Computed values

We ran PET-OMAD-S (machine-learned potential) on tetragonal OSe$_{5}$W$_{2}$ [I4/mmm] (remark: doubtful: the cell and its end members may not have kept one structure) and found that its enthalpy of mixing ΔH$_{mix}$ from the Pm-3m end members WO$_{3}$ and WSe$_{3}$ is 14.85 meV/atom.